crystal; space group; case; method; result
trigonal Cs3As2Cl9; P-3m1, No. 164; substitutional barium impurity at the cesium site (BaCs) (site 2 of 2), 1 in 6; HSE; substitution energy -1.1 eV
hexagonal Ti4SiC2Sb; P-6m2, No. 187; -; GGA-PBEsol; lowest Γ-point phonon frequency excluding acoustic modes (imaginary reported as negative) 95.05 cm⁻¹